{"formula": "transition state for the protolysis reaction WCl6 + CH3C(O)OH → W(CH3C(O)O)Cl5 + HCl in the gas phase", "case": "singlet path", "xc": "ωB97X-D3(BJ)", "W-Cl distance (breaking bond) [Å]": 2.92, "W-Cl Mayer bond order (breaking bond)": 0.42, "H-O distance (breaking bond) [Å]": 1.45, "H-O Mayer bond order (breaking bond)": 0.22, "W-O distance (forming bond) [Å]": 1.95, "W-O Mayer bond order (forming bond)": 0.85}
{"formula": "originally bare monoclinic HfO2(-111) on which O has been replaced by 2 Br at 0.8 per nm²", "case": "recoil ejection of HfBr2 from the surface, kick along the outward normal to the group HfBr2 as a whole with ligands that it shared with its neighbours, which has 5 Hf-O and 3 Br-Hf bonds to the surface and whose Hf lies 1.98 Å below the highest atom, 1.31 nm² cell at 0 K", "xc": "PBEsol on r²SCAN geometries", "remark": "not checked against measurements", "frozen-atom removal energy (to take neutral HfBr2 far away with every atom frozen) [eV]": 19.12}
{"formula": "gaseous Al2Cu2(OiPr)10", "case": "from the crystal with space group P21/c, 2 formula units per primitive cell, an ordered model of a disordered crystal", "xc": "rev-vdW-DF2", "dipole moment [D]": 1.02, "mean Al-O bond length [Å]": 1.769, "mean Cu-O bond length [Å]": 1.960, "mean bridged Cu-Cu distance [Å]": 2.962}
{"formula": "wurtzite GaN", "sg": "P63mc", "case": "Mg on Ga's site next to S on N's site, charge 0, atom: Ga with 3 N at 1.91 to 1.92 Å and 1 S at 2.23 Å, 2.2 Å from the defect", "xc": "r²SCAN", "Bader charge of Ga (ground state) [e]": 1.55, "change in the Bader charge of Ga (from the perfect crystal) [e]": -0.06}
{"formula": "initially bare monoclinic WO3(001), after adsorbing 0.9 HF per nm²", "case": "1.08 nm² cell", "xc": "HSE06//r²SCAN+rVV10", "highest occupied level of the slab's upper half (relative to vacuum) [eV]": -8.97, "lowest unoccupied level of the slab's upper half (relative to vacuum) [eV]": -6.53}
{"formula": "gaseous LiI", "case": "name: lithium iodide", "xc": "binary-encounter-Bethe (BEB) theory on G0W0 levels//ωB97X-D3(BJ)", "remark": "not checked against measurements", "electron-impact ionization rate coefficient (Maxwellian electrons, kT = 2 eV) [m³/s]": 1.2e-15, "electron-impact ionization rate coefficient (Maxwellian electrons, kT = 3 eV) [m³/s]": 6.8e-15, "electron-impact ionization rate coefficient (Maxwellian electrons, kT = 5 eV) [m³/s]": 3e-14, "electron-impact ionization rate coefficient (Maxwellian electrons, kT = 10 eV) [m³/s]": 1e-13}
{"formula": "transition state for the gas-phase protolysis reaction SiF3NH2 + NH3 → SiF2(NH2)2 + HF", "case": "singlet path", "xc": "ωB97X-D3(BJ)", "H-F distance (forming bond) [Å]": 1.18, "H-F Mayer bond order (forming bond)": 0.44}
{"formula": "RhSi", "sg": "No. 62", "case": "migration of the silicon vacancy, self-diffusion, axes b < a < c, rich limits set by the pure elements or spontaneous vacancies, ignoring other compounds", "xc": "optB86b-vdW on r²SCAN geometries", "remark": "the same calculation in r2SCAN missed its lab check; a lower path may be missing; diffusion in real samples may be far faster", "activation energy of diffusion with equilibrium vacancies (Rh-rich) [eV]": 2.65, "activation energy of diffusion with equilibrium vacancies (Si-rich) [eV]": 4.22}
{"formula": "NiSi2", "case": "[11-2]-oriented open step edge on the (111) face, fluorite structure, unreconstructed, terrace ending in a whole Si-Ni-Si layer, one layer high, from the vicinal (597) surface with terraces 13.3 Å wide, lowest-energy edge termination in PBEsol at midway chemical potentials, whose least coordinated atom is Si with 5 neighbours, stoichiometric", "xc": "r²SCAN+rVV10 on rescaled PBEsol geometries", "remark": "such dipoles came out smaller than the few measured ones", "step dipole moment per period (positive if it lowers the work function) [D]": -0.453}
{"formula": "bilayer of H-WSTe (S-W-Te from the bottom) on H-WSTe (Te-W-S from the bottom) in AbA BcB stacking", "case": "sites lettered from the bottom, anions in capitals", "xc": "rev-vdW-DF2 in Quantum ESPRESSO on VASP's geometries", "remark": "not checked against measurements; a Janus layer's step is sensitive to this code's pseudopotentials", "electrostatic potential step (vacuum above minus below) [mV]": -87.8}
{"formula": "chlorine-passivated Si(100)-2×1 surface with one chlorine atom on each dimer atom", "case": "etch step Cl2(g) → Cl (on the site's neighbour Si) + Cl (on the site's own Si), with the surface's Si-Si parted (the first reaction of Cl2 near the Si-Si back bond of (*O)(*Si)(*SiCl)SiCl; O inserted in one of its back bonds), 1.18 nm² cell", "xc": "transition-state theory on rev-vdW-DF2//r²SCAN+rVV10", "remark": "r2SCAN+rVV10 missed its lab check on barriers; another bond may react more easily", "log10 of the rate of crossing the barrier in s⁻¹ (from the gas at 1 Torr, per free site, 25 °C)": -2.4, "log10 of the rate of crossing the barrier in s⁻¹ (from the gas at 1 Torr, per free site, 250 °C)": -0.3, "log10 of the rate of crossing the barrier in s⁻¹ (from the gas at 1 Torr, per free site, 600 °C)": 1.0, "log10 of the rate constant of crossing the barrier in s⁻¹ (from the adsorbed state, 25 °C)": 4.2, "log10 of the rate constant of crossing the barrier in s⁻¹ (from the adsorbed state, 250 °C)": 7.4}
{"formula": "amorphous Al3O3N", "case": "one Ne atom, at one cell's bottleneck, centred 1.84 Å from the nearest atom of the undisturbed glass, closest contact Ne to Al 2.04 Å, at the transition state", "xc": "r²SCAN+rVV10", "remark": "a learned potential made the glass; bonds of the glass change; what the saddle joins is unconfirmed; the barrier is only a lower bound for its path", "harmonic wavenumber of the guest with the glass held still (highest mode) [cm-1]": 450, "harmonic wavenumber of the guest with the glass held still (2nd highest mode) [cm-1]": 320}